DFT results

- Cl on O's site in amorphous InGaZnO4 of low density (4.75 g/cm³), at an O site originally bonded to Ga at 1.80 Å, Zn at 1.91 Å, Zn at 2.10 Å: DFT-r2SCAN (remark: a learned potential made the glass; not checked against measurements; one site in one model) Fermi level, counted upwards from the conduction band minimum, at which the ion takes two electrons and parts into a neutral O vacancy and a distant ion (charge +1) 0.43 eV
- substitutional fluorine impurity (F_O) in an amorphous oxide of Ga and Zn in the atomic ratio 1:2, on a fourfold-coordinated O site with Zn neighbors at 1.95, 1.97, 2.00 and 2.02 Å in the defect-free host: DFT-r2SCAN (remark: a learned potential made the glass; not checked against measurements; one site in one model; includes a lasting rearrangement of the glass) Fermi level, counted upwards from the conduction band minimum, at which the ion takes two electrons and parts into a neutral O vacancy and a distant ion (charge +1) 1.03 eV
- substitutional chlorine impurity (Cl_O) in an amorphous oxide of In and Zn in the atomic ratio 1:2, O site originally coordinated by two Zn at 2.02 and 2.04 Å and two In at 2.09 and 2.16 Å: DFT-r2SCAN (remark: a learned potential made the glass; not checked against measurements; one site in one model) Fermi level, counted upwards from the conduction band minimum, at which the ion takes two electrons and parts into a neutral O vacancy and a distant ion (charge +1) 0.59 eV